Calculated properties

When Ru2FeAl in Fm-3m, no. 225 is calculated with MACE-MPA-0 (machine-learned potential) (remark: not the ground state), the formation energy is -0.3 eV per atom.
When Mg2GeO4 in C2/m, no. 12 is calculated with mTASK, the median energy of the optical transitions is 13.74 eV.
When CdZn5SSe5 in P3m1, no. 156 (uniaxial strain ε = -2.4% along [11-20]) is calculated with GGA-PBEsol, the calculated smallest direct gap is 1.084 eV.
We ran r²SCAN on Ti3Ge in Pm-3n, no. 223 (remark: without LO-TO splitting) and found that its highest zone-center phonon is 351 cm⁻¹.
When orthorhombic CuGeO3 in Pmma (+1.5% shear strain between [001] and [100]) is calculated with r2SCAN+D3(BJ), the largest spin moment on one atom is 0.689 μB, the energy relative to the unstrained cell is 0.159 meV/atom and the shear stress is 0.396 GPa.
When CdSiAs2 in Amm2, no. 38 is calculated with LDA, the density of states within about 0.4 eV of the Fermi level is 0.263 states/eV per atom.
We ran mBJ on Hf2SnSiO8 in Cmm2, no. 35 and found that its electron effective mass is 0.61 electron masses.
We ran r2SCAN+rVV10 on HfTiMo2Si4 in Pmm2, no. 25 and found that its calculated band gap is 0.0 eV.
When TlPb2F5 in I4/mmm, no. 139 is calculated with vdW-DF3-opt2, the volume is 18 Å³ per atom.
We ran BEEF-vdW on TiMnPd6 in P4/mmm, no. 123 and found that its volume is 16 Å³ per atom.
When TiFe3Tl2 in P4/mmm, no. 123 is calculated with PET-OMat-S (machine-learned potential), the lowest optical phonon at the zone centre (negative if imaginary) is 48.62 cm⁻¹.
When DyLi2Pb in Fm-3m, no. 225 is calculated with PBEsol+SOC, the density of states within about 0.2 eV of the Fermi level is 1.888 states/eV per atom, the largest spin moment on one atom is 4.375 μB and the largest orbital moment on one atom, in size is 3.183 μB.
When HRhS2 in Pmn2_1, no. 31 is calculated with r2SCAN+rVV10 (remark: doubtful: it includes the strain energy of another functional's geometry), the formation energy is -0.5 eV per atom.
We ran HSE06 on CsNa2VSe4 in I-42m and found that its formation energy is -1.1 eV per atom.
When Nb6V in R-3, no. 148 is calculated with PET-OMAD-S (machine-learned potential), the volume is 17 Å³ per atom.
We ran HSE06 on Cs2NiIClBr2 in Pm (on the lattice of Cs2PtIClBr2) and found that its bulk modulus is 8 GPa.
We ran WC on MnRh2In in P4/mmm, no. 123 (under biaxial strain of +1% in the (001) plane) and found that its magnetic moment is 1.1 μB per atom.
When OsSb6O12 in R-3, no. 148 (with the lattice vectors of OsBi6O12) is calculated with r2SCAN+D3(BJ), the density of states within about 0.4 eV of the Fermi level is 0.322 states/eV per atom.
When TlSeO2F in P21/m is calculated with SevenNet-0 (machine-learned potential), the shear modulus (Hill average) is 3.81 GPa, the Young's modulus (Hill average) is 10.12 GPa, the Poisson's ratio (Hill average) is 0.328, the longitudinal speed of sound in a polycrystal is 1.732 km/s, the transverse speed of sound in a polycrystal is 0.876 km/s and the elastic Debye temperature is 103.8 K.
We ran MACE-MPA-0 (machine-learned potential) on Ba4Zr3O10 in I4/mmm, no. 139 and found that its bulk modulus is 126 GPa.
We ran HSE06 on ZnAlNO in Pmc2_1, no. 26 and found that its calculated smallest direct gap is 3.855 eV.
When Zn2GeSn3O6 in Cm, no. 8 is calculated with r²SCAN, the formation energy is -1.3 eV per atom.
We ran SCAN on Ni7GaAs2 in I4/mmm, no. 139 and found that its density of states within about 0.2 eV of the Fermi level is 0.409 states/eV per atom.
We ran PBEsol+DMFT on MnNi5 in P-62m, no. 189 (under biaxial strain of -1.5% in the (0001) plane) and found that its largest lasting moment of a d shell in the paramagnet is 3.300 μB and its largest instantaneous moment of a d shell is 3.515 μB.